## Zr2GaN (P63/mmc), neutral Ga vacancy, 32-atom cell
mBEEF results
density of states within about 0.4 eV of the Fermi level: 0.405 states/eV per atom

## TiNi$_{2}$ZnAl$_{4}$ (I4/mmm, No. 139)
HSEsol results
density of states within about 0.4 eV of the Fermi level: 0.317 states/eV per atom

## Cu$_{2}$HgSiSe$_{2}$Te$_{2}$ (Fmm2, No. 42)
LDA results
density of states within about 0.4 eV of the Fermi level: 0.174 states/eV per atom

## Sc$_{2}$IrCrO$_{8}$ (Cmmm, No. 65), neutral oxygen-site vacancy ($\mathrm{V_{O}}$) (next to 1 Ir and 2 Sc), 24-atom cell
r²SCAN results
remark: doubtful
density of states within about 0.4 eV of the Fermi level: 0.259 states/eV per atom
spin polarisation near the Fermi level: 56.35 %
net spin moment of the cell: 4.009 μB
largest spin moment on one atom: 1.780 μB

## L12 PdCu3 (Pm-3m)
HISS results
density of states within about 0.4 eV of the Fermi level: 0.228 states/eV per atom

## NbMoRuC (P-6m2, No. 187), substitutional tantalum impurity at the niobium site ($\mathrm{Ta_{Nb}}$), 1 in 8
mBEEF results
density of states within about 0.4 eV of the Fermi level: 0.589 states/eV per atom

## Ba$_{2}$Ag$_{4}$Sn$_{3}$Ge (P-4m2, No. 115), neutral germanium self-interstitial ($\mathrm{Ge_{i}}$), 30-atom cell
BEEF-vdW results
density of states within about 0.4 eV of the Fermi level: 0.446 states/eV per atom

## GeSi$_{15}$ (R3, No. 146)
r2SCAN+SOC results
remark: doubtful
density of states within about 0.4 eV of the Fermi level: 0.109 states/eV per atom

## AlB2-type MoB$_{2}$, neutral molybdenum-site vacancy ($\mathrm{V_{Mo}}$), 24-atom cell
r2SCAN+rVV10 results
remark: doubtful: the average over energy may be far from the value at the Fermi level itself, and can even change the other way
density of states within about 0.4 eV of the Fermi level: 0.437 states/eV per atom

## SrMg4La5 (P4/mmm), neutral Mg-on-La antisite (13-fold site), 40-atom cell
HSE06 results
density of states within about 0.4 eV of the Fermi level: 0.923 states/eV per atom

## HfNi$_{4}$Si$_{2}$ (P4$_{2}$/mnm, No. 136)
AM05 results
density of states within about 0.4 eV of the Fermi level: 0.749 states/eV per atom

## Hf3TiSe6Te2 (P2/m), Sb substituting for Se (next to 3 Hf), 1 in 24
rVV10 results
density of states within about 0.4 eV of the Fermi level: 0.392 states/eV per atom

## Cr3Si-type Mo$_{3}$Al, substitutional silicon impurity at the aluminum site ($\mathrm{Si_{Al}}$), 1 in 8
PBEsol results
density of states within about 0.4 eV of the Fermi level: 0.451 states/eV per atom

## rock-salt PuS, substitutional selenium impurity at the sulfur site ($\mathrm{Se_{S}}$), 1 in 16
LDA results
density of states within about 0.4 eV of the Fermi level: 2.809 states/eV per atom
spin polarisation near the Fermi level: 86.18 %
net spin moment of the cell: 86.93 μB
largest spin moment on one atom: 4.785 μB

## Y$_{2}$Ir$_{3}$Si$_{5}$ (C2/c, No. 15), substitutional indium impurity at the silicon site ($\mathrm{In_{Si}}$) (site 3 of 3), 1 in 20
HSE06 results
density of states within about 0.4 eV of the Fermi level: 0.264 states/eV per atom

## SnGe5Si8 (R3m), neutral Ge interstitial, 42-atom cell
HISS results
density of states within about 0.4 eV of the Fermi level: 0.091 states/eV per atom